Computed values

At the DD-RSH-CAM level, an oxygen-for-nitrogen substitution (O_N) in BeCN2 [I-4m2, tetragonal] shows a transition level ε(-/+) measured from the VBM of 3.02 eV, a transition level ε(-/+) measured down from the CBM of 3.44 eV, a transition level ε(2-/-) measured from the VBM of 5.43 eV, a transition level ε(2-/-) measured down from the CBM of 1.03 eV, a transition level ε(3-/2-) measured from the VBM of 5.78 eV and a transition level ε(3-/2-) measured down from the CBM of 0.69 eV. According to HSE06 hybrid DFT, O vacancy in La4Si2O7S3 [I41/amd] (site 16h at 0 0.03 0.17) (remark: further charges may be stable) has a transition level ε(0/2+) measured from the VBM of 2.02 eV and a transition level ε(0/2+) measured down from the CBM of 1.72 eV. According to HSE06 hybrid DFT, a nitrogen-for-oxygen substitution (N_O) in barium niobium oxide BaNb2O4 [Pbcm, orthorhombic] (8e Wyckoff site, (x, y, z) = (0.01, 0.15, 0.5)) has a transition level ε(-/0) measured from the VBM of 0.04 eV and a transition level ε(-/0) measured down from the CBM of 1.42 eV. According to HSE06 hybrid DFT, a strontium interstitial (Sr_i) in strontium bismuth iodide Sr4BiI5 [C2/m, monoclinic] (remark: further charges may be stable) has a transition level ε(+/2+) measured from the VBM of 1.38 eV and a transition level ε(+/2+) measured down from the CBM of 0.60 eV. According to HSE06 hybrid DFT, the silicon–silicon complex (Si_As–Si_As) in zinc-blende GaAs [F-43m, cubic] has a transition level ε(-/0) measured from the VBM of 0.11 eV, a transition level ε(-/0) measured down from the CBM of 1.24 eV, a transition level ε(2-/-) measured from the VBM of 0.33 eV and a transition level ε(2-/-) measured down from the CBM of 1.01 eV. At the r2SCAN with HSE06 band edges level, an iodine-for-tellurium substitution (I_Te) in platinum tin telluride PtSnTe [Pca2_1, orthorhombic] (remark: further charges may be stable) shows a transition level ε(0/+) measured from the VBM of 0.16 eV and a transition level ε(0/+) measured down from the CBM of 0.01 eV. At the HSE06 hybrid DFT level, the carbon–vacancy complex (C_Si–V_Si) in zinc-blende SiC (remark: C_Si–v_Si(+1) can rearrange into a lower defect; C_Si–v_Si can rearrange into a lower defect) shows a transition level ε(0/+) measured from the VBM of 0.43 eV and a transition level ε(0/+) measured down from the CBM of 1.79 eV. At the r2SCAN meta-GGA level, the hafnium–vacancy complex (Hf_Al–V_Al) in theta-Al2O3 (remark: at or just beyond a band edge in HSE06) shows a transition level ε(3-/2-) measured from the VBM of 5.82 eV. According to r2SCAN+rVV10 with HSE06 band edges, a holmium-for-strontium substitution (Ho_Sr) in Sr2GaSiP [P2_1/m, monoclinic] (2e Wyckoff site, (x, y, z) = (0.23, 0.25, 0.96)) (remark: further charges may be stable; 4f levels left out) has a transition level ε(0/+) measured from the VBM of 0.43 eV and a transition level ε(0/+) measured down from the CBM of 0.01 eV. According to r2SCAN+rVV10 with HSE06 band edges, an indium-for-cadmium substitution (In_Cd) in cadmium zinc telluride CdZnTe2 [Cm, monoclinic] (Wyckoff site 2a, x = 0, y = 0, z = 0) (remark: further charges may be stable) has a transition level ε(-/+) measured from the VBM of 1.60 eV and a transition level ε(-/+) measured down from the CBM of 0.24 eV. At the HSE06 hybrid DFT level, a strontium-on-gallium antisite defect (Sr_Ga) in strontium gallium oxide Sr3Ga4O9 [P-1, triclinic] (Wyckoff position 2i (0.25, 0.75, 0.44)) shows a transition level ε(2+/3+) measured from the VBM of 0.17 eV, a transition level ε(2+/3+) measured down from the CBM of 4.52 eV, a transition level ε(+/2+) measured from the VBM of 1.05 eV, a transition level ε(+/2+) measured down from the CBM of 3.64 eV, a transition level ε(0/+) measured from the VBM of 1.45 eV and a transition level ε(0/+) measured down from the CBM of 3.24 eV. At the r2SCAN with HSE06 band edges level, a copper monovacancy (V_Cu) in copper gallium aluminum selenide Cu2GaAlSe4 [I-42m, tetragonal] shows a transition level ε(-/0) measured from the VBM of 0.08 eV and a transition level ε(-/0) measured down from the CBM of 1.29 eV.